[G0W0@ωB97X-D3(BJ)//ωB97X-D3(BJ)] gaseous SiClBrI, name: bromochloroiodosilyl radical (remark: not checked against measurements): binding energy of the occupied level numbered 13 from the HOMO, degenerate sets counted once = 16.7 eV, binding energy of the occupied level numbered 14 from the HOMO, degenerate sets counted once = 17.2 eV, binding energy of the occupied level numbered 15 from the HOMO, degenerate sets counted once = 21.8 eV, binding energy of the occupied level numbered 16 from the HOMO, degenerate sets counted once = 24.7 eV, binding energy of the occupied level numbered 17 from the HOMO, degenerate sets counted once = 26.0 eV
[harmonic transition-state theory on r2SCAN+rVV10//rev-vdW-DF2] the reaction Ir(Me-amd)(CO)2* → Ir(CH3NC(CH3)NCH2)(CO)2* + H* on Ir(111) precovered with 11.2 Al per nm², 1.61 nm² cell, Me-amd: N,N'-dimethylacetamidinate (remark: the same calculation in rev-vdW-DF2 missed its lab check on clean surfaces' barriers; the surface itself rearranges; an adsorbed state may be short-lived; the barrier may be far too high, as the path may not begin at the reactant's lowest pose; the search may have missed a lower arrangement of the layer; only an estimate, as no saddle converged; may be too fast, as any rise to the separated fragments isn't counted): log₁₀ of the forward rate constant k_f (s⁻¹) at 200 °C = -1.9, log₁₀ of the forward rate constant k_f (s⁻¹) at 300 °C = 0.8, log₁₀ of the forward rate constant k_f (s⁻¹) at 400 °C = 2.7
[rev-vdW-DF2] amorphous SiO2 with 4.1 OH/nm², band of the bend of OH bonded to Si (the higher in wavenumber of 2 such; one mode per cell) at the reacting site after the step O-H* + SiMe3(OEt) → O-SiMe2(OEt)* + CH4, cell covering 1.5 square nanometres (remark: not checked against measurements; one small patch, and a learned potential made the glass; the product may have lower forms): absolute IR intensity A per cell (E-field perpendicular to the surface) = 39 km/mol
[DD-PBE0 on HSE06 geometries] HfZrO4 (HZO) (#7), Hf-site W (W_Hf), polar orthorhombic phase, Hf and Zr in alternate (001) planes, charge 0, spin 1, about C1 symmetry, nucleus: W with 7 O at 2.03 to 2.26 Å, part of the defect and with the most spin (remark: transition-metal guests' couplings missed their lab check; much of the isotropic part may be the PAW potential's error; the PAW potential made test molecules' isotropic parts too large; the orbital term is left out, and may be large; the isotropic part lacks core polarization): tungsten-183 isotropic HFCC = -196 MHz